Computed values

diamond-cubic Ge in Fd-3m, P on Ge's site, at the measured lattice, charge +1 by r2SCAN -> average partial charge from Bader analysis of 4 germanium atoms 2.4 Å away from the defect center 0.16 e, average partial charge from Bader analysis of 11 germanium atoms 4.0 Å away from the defect center 0.00 e